| Crystal | System | Theory | Remark | Result |
|---|---|---|---|---|
| SiO2 glass | one CO molecule, at one cell's lowest site, centred 3.2 Å from the nearest atom of the undisturbed glass, closest contact C to O 3.10 Å, at rest | r2SCAN+rVV10 | a learned potential made the glass | harmonic wavenumber of the guest with the glass held still (highest mode) 2180 cm-1; harmonic wavenumber of the guest with the glass held still (2nd highest mode) 140 cm-1; harmonic wavenumber of the guest with the glass held still (3rd highest mode) 120 cm-1; harmonic wavenumber of the guest with the glass held still (4th highest mode) 80 cm-1; harmonic wavenumber of the guest with the glass held still (5th highest mode) 50 cm-1; harmonic wavenumber of the guest with the glass held still (6th highest mode) 40 cm-1 |
| SiBCN (amorphous, 8 at% H, model formula Si28B24N54C8H10) | one CO2 molecule, at one cell's lowest site, centred 2.62 Å from the nearest atom of the undisturbed glass, closest contact O to H 2.07 Å, at rest | r2SCAN+rVV10 | the glass is a bond-switching model; for the intact gas, which may also react with the glass | harmonic wavenumber of the guest with the glass held still (7th highest mode) 120 cm-1; harmonic wavenumber of the guest with the glass held still (8th highest mode) 100 cm-1; harmonic wavenumber of the guest with the glass held still (9th highest mode) 80 cm-1 |
| Si27C18O45H54 model of organosilicate glass (SiCOH) with a methyl-to-silicon ratio of 2:3 | one Xe atom, at one cell's lowest site, centred 2.63 Å from the nearest atom of the undisturbed glass, closest contact Xe to H 2.97 Å, at rest | r2SCAN+rVV10 | the glass is a bond-switching model | harmonic wavenumber of the guest with the glass held still (highest mode) 70 cm-1; harmonic wavenumber of the guest with the glass held still (2nd highest mode) 50 cm-1; harmonic wavenumber of the guest with the glass held still (3rd highest mode) 40 cm-1 |
| fluorine-doped silicate glass (SiOF) with 7 at% F (Si36F8O68 supercell) | one NH3 molecule, at one cell's bottleneck, in a ring of 10 Si and 10 O atoms, centred 1.72 Å from the nearest atom of the undisturbed glass, closest contact N to Si 2.00 Å, at the transition state | r2SCAN+rVV10 | the glass is a bond-switching model | harmonic wavenumber of the guest with the glass held still (highest mode) 3520 cm-1; harmonic wavenumber of the guest with the glass held still (2nd highest mode) 3470 cm-1; harmonic wavenumber of the guest with the glass held still (3rd highest mode) 3390 cm-1; harmonic wavenumber of the guest with the glass held still (4th highest mode) 1620 cm-1; harmonic wavenumber of the guest with the glass held still (5th highest mode) 1620 cm-1; harmonic wavenumber of the guest with the glass held still (6th highest mode) 1330 cm-1 |
| OSG network (SiCOH) of composition Si32C16O48H32 whose bridging units are 25% CH2 | one Ar atom, at one cell's bottleneck, centred 1.65 Å from the nearest atom of the undisturbed glass, closest contact Ar to H 2.33 Å, at the transition state | r2SCAN+rVV10 | the glass is a bond-switching model | harmonic wavenumber of the guest with the glass held still (highest mode) 180 cm-1; harmonic wavenumber of the guest with the glass held still (2nd highest mode) 90 cm-1 |
| Al2SiO5 glass | one He atom, at one cell's bottleneck, in a ring of 4 Al, 2 Si and 6 O atoms, centred 1.73 Å from the nearest atom of the undisturbed glass, closest contact He to O 2.11 Å, at the transition state | r2SCAN+rVV10 | a learned potential made the glass | harmonic wavenumber of the guest with the glass held still (highest mode) 700 cm-1; harmonic wavenumber of the guest with the glass held still (2nd highest mode) 350 cm-1 |
| hydrogenated amorphous silicon carbide (SiC:H) with 42% H (modelled as Si40C44H60) | one CH4 molecule, at one cell's bottleneck, centred 1.52 Å from the nearest atom of the undisturbed glass, closest contact H to H 1.77 Å, at the transition state | r2SCAN+rVV10 | the glass is a bond-switching model; a lower path may be missing | harmonic wavenumber of the guest with the glass held still (13th highest mode) 290 cm-1; harmonic wavenumber of the guest with the glass held still (14th highest mode) 230 cm-1 |
| methyl-terminated OSG (SiCOH) with Me/Si ≈ 0.33 (Si30C10O55H30 cell) | one H2O molecule, at one cell's bottleneck, in a ring of 10 Si and 10 O atoms, centred 2.58 Å from the nearest atom of the undisturbed glass, closest contact H to O 1.86 Å, at the transition state | r2SCAN+rVV10 | the glass is a bond-switching model | harmonic wavenumber of the guest with the glass held still (7th highest mode) 260 cm-1; harmonic wavenumber of the guest with the glass held still (8th highest mode) 200 cm-1 |
| hydrogenated amorphous carbon with 36 atomic percent hydrogen (simulated as C96H54) | one Xe atom, at one cell's lowest site, centred 2.94 Å from the nearest atom of the undisturbed glass, closest contact Xe to H 2.96 Å, at rest | r2SCAN+rVV10 | the glass is a bond-switching model | harmonic wavenumber of the guest with the glass held still (highest mode) 60 cm-1; harmonic wavenumber of the guest with the glass held still (2nd highest mode) 40 cm-1; harmonic wavenumber of the guest with the glass held still (3rd highest mode) 30 cm-1 |
| Zr2Al2O7 glass | one He atom, at one cell's lowest site, centred 2.55 Å from the nearest atom of the undisturbed glass, closest contact He to O 2.57 Å, at rest | r2SCAN+rVV10 | a learned potential made the glass | harmonic wavenumber of the guest with the glass held still (highest mode) 300 cm-1; harmonic wavenumber of the guest with the glass held still (2nd highest mode) 270 cm-1; harmonic wavenumber of the guest with the glass held still (3rd highest mode) 200 cm-1 |
| Si4O5N2 glass | one H2O molecule, at one cell's lowest site, centred 2.82 Å from the nearest atom of the undisturbed glass, closest contact H to O 2.04 Å, at rest | r2SCAN+rVV10 | a learned potential made the glass; for the intact gas, which may also react with the glass | harmonic wavenumber of the guest with the glass held still (7th highest mode) 140 cm-1; harmonic wavenumber of the guest with the glass held still (8th highest mode) 110 cm-1; harmonic wavenumber of the guest with the glass held still (9th highest mode) 90 cm-1 |
| Ta2O5 glass | one H2O molecule, at one cell's bottleneck, in a ring of 6 Ta and 6 O atoms, centred 0.98 Å from the nearest atom of the undisturbed glass, closest contact H to O 1.75 Å, at the transition state | r2SCAN+rVV10 | a learned potential made the glass; bonds of the glass change; for the intact gas, which may also react with the glass; a lower path may be missing; the top is approximate, as no saddle converged | harmonic wavenumber of the guest with the glass held still (7th highest mode) 430 cm-1; harmonic wavenumber of the guest with the glass held still (8th highest mode) 220 cm-1 |
| amorphous SiCN:H dielectric whose H atomic fraction is 21% (represented by Si46N32C26H28) | one He atom, at one cell's lowest site, centred 2.23 Å from the nearest atom of the undisturbed glass, closest contact He to H 2.23 Å, at rest | r2SCAN+rVV10 | the glass is a bond-switching model | harmonic wavenumber of the guest with the glass held still (highest mode) 140 cm-1 |
| SiOCN (amorphous, 11 at% H, model formula Si40O40N18C10H14) | one CO2 molecule, at one cell's lowest site, centred 2.89 Å from the nearest atom of the undisturbed glass, closest contact O to H 2.57 Å, at rest | r2SCAN+rVV10 | the glass is a bond-switching model; for the intact gas, which may also react with the glass | harmonic wavenumber of the guest with the glass held still (highest mode) 2410 cm-1; harmonic wavenumber of the guest with the glass held still (2nd highest mode) 1350 cm-1; harmonic wavenumber of the guest with the glass held still (3rd highest mode) 640 cm-1; harmonic wavenumber of the guest with the glass held still (4th highest mode) 620 cm-1; harmonic wavenumber of the guest with the glass held still (5th highest mode) 110 cm-1; harmonic wavenumber of the guest with the glass held still (6th highest mode) 80 cm-1 |
| sp²-bonded a-BN | one Xe atom, at one cell's lowest site, centred 3.09 Å from the nearest atom of the undisturbed glass, closest contact Xe to B 3.20 Å, at rest | r2SCAN+rVV10 | the glass is a bond-switching model | harmonic wavenumber of the guest with the glass held still (highest mode) 100 cm-1; harmonic wavenumber of the guest with the glass held still (2nd highest mode) 50 cm-1; harmonic wavenumber of the guest with the glass held still (3rd highest mode) 40 cm-1 |
| hydrogenated amorphous silicon nitride (a-SiN:H, 20 at.% H, Si44N62H26 supercell) | one Ar atom, at one cell's bottleneck, in a ring of 7 Si and 7 N atoms, centred 1.72 Å from the nearest atom of the undisturbed glass, closest contact Ar to H 2.33 Å, at the transition state | r2SCAN+rVV10 | the glass is a bond-switching model; bonds of the glass change | harmonic wavenumber of the guest with the glass held still (highest mode) 310 cm-1; harmonic wavenumber of the guest with the glass held still (2nd highest mode) 220 cm-1 |